Simulation summary

- GeIn₂O₇Si [Cm], Al atom occupying a Ge lattice site, 1 in every 4 substituted: DFT (PBEsol) lattice parameter a 6.513 Å, b-axis length 8.837 Å, unit-cell parameter c 4.881 Å, average distance from the dopant site to its 4 nearest neighbors 1.780 Å, volume change per atom 0.279 %